DFT results

At the r2SCAN level, S substituting for Sb (site 2 of 4) in GaAl7As4Sb4 (R3m) (1 in 12) shows a lattice constant a of 4.178 Å, a lattice constant c of 81.74 Å, a mean distance from the doped site to its 4 nearest neighbours of 2.474 Å and a change in volume per atom of -1.076 %.

According to HSEsol, a (100)-oriented Mg₂CuInS₄ surface (I4̄2m, #121) (14.0 Å thick layer) has a calculated band gap of 2.20 eV.

At the vdW-DF2 level, double perovskite LiLa₂MoO₆ shows a calculated widest gap near the Fermi level of 2.323 eV and a calculated gap between filled and empty levels of 0.106 eV.

At the r2SCAN+rVV10 level, a (100)-oriented Ni₃Cu₇ surface (C2/m, #12) (12.4 Å thick layer) shows a work function of 4.42 eV.

At the r2SCAN level, the As_Ni defect in ZrNi₂Si₂ (I4/mmm, #139) (1 of 10 replaced) shows a substitution energy of 2.94 eV.

At the HSEsol level, the V_Se⁰ defect in a sheet of BSe (supercell size: 36 atoms) shows an ionization potential of 4.76 eV.

According to r2SCAN, the (100) surface of YZn2Ga2 (I4/mmm) (10.1 Å film) (remark: doubtful: the cells may differ in a second way, such as a distortion that only some of them made, so their differences needn't come from the stated change) has a surface energy of 1.17 J/m2.

According to rev-vdW-DF2, AgAuS₂ (P2₁/c, #14) has a calculated widest gap near the Fermi level of 0.461 eV and a calculated gap between filled and empty levels of 0.461 eV.

According to TM, the Sn_In defect in Mg₄Pt₂InAl (P6̄m2, #187) (1 of 4 replaced) (remark: doubtful) has a density of states within about 0.4 eV of the Fermi level of 0.267 states/eV per atom.

At the BEEF-vdW level, a (010)-oriented Sc₆NiGa₅ surface (Cmmm, #65) (20.8 Å thick layer) shows a density of states within about 0.2 eV of the Fermi level of 0.742 states/eV per atom.

According to HSE06, the V_Pb⁰ defect in K₂PbZrSe₄ (P2/m, #10) (supercell size: 32 atoms) has a calculated widest gap near the Fermi level of 1.028 eV and a calculated gap between filled and empty levels of 0.404 eV.

According to r2SCAN, a neutral Mg-on-Ge antisite in BaMg4GeSi2 (P4/mmm) (32-atom cell, from the pure elements) has a formation energy of 2.58 eV.

According to LDA, La₃YPt₈ (Cm, #8) has a density of states within about 0.4 eV of the Fermi level of 0.513 states/eV per atom.

At the HSE06 level, a neutral Au-on-La antisite (site 1 of 3) in La5Rh2Au (Fmmm) (32-atom cell) shows a density of states within about 0.4 eV of the Fermi level of 0.765 states/eV per atom.

At the r2SCAN level, a (112̄0)-oriented Ta₂WN₃ surface (P6̄m2, #187) (5.8 Å thick layer) shows a surface energy of 2.73 J/m2.

According to PBEsol, the Cl_S defect in LiYbS₂ (R3̄m, #166) (1 of 14 replaced) has a substitution energy of -1.65 eV.

According to MS-PBEl, the Sb_As⁰ defect in In₃As₂Sb (P3̄m1, #164) (supercell size: 24 atoms) has a density of states within about 0.4 eV of the Fermi level of 0.470 states/eV per atom.

At the PBEsol level, the (100) surface of MgZr2Sn (I4/mmm) (8.6 Å film) shows a work function of 3.86 eV.

According to PET-OMat-S (machine-learned potential), NiAu₂Sb₆ (P3̄1m, #162) has a volume of 25.2 Å³/atom.

At the HSE06 level, a neutral In vacancy in Ba3InS4Cl (I4/mcm) (36-atom cell, from the pure elements) shows a formation energy of 4.57 eV.

At the PBEsol level, Hf4NiAl (I422) shows a density of states within about 0.4 eV of the Fermi level of 1.109 states/eV per atom.

According to r2SCAN, ZrNiGe half-Heusler has an electron effective mass of 0.71 m_e.

At the r2SCAN level, Ca2CoMoO6 (I4/m) (remark: doubtful: two programs disagree under PBEsol) shows a spin polarisation near the Fermi level of -95.14 %.

At the PBEsol level, a (100)-oriented LiEuO₂ surface (Pnma, #62) (11.3 Å thick layer) shows a mean distance to the nearest neighbour of 1.917 Å, a distance between the film's outermost nuclei of 10.11 Å and a shortest distance between two atoms of 1.731 Å.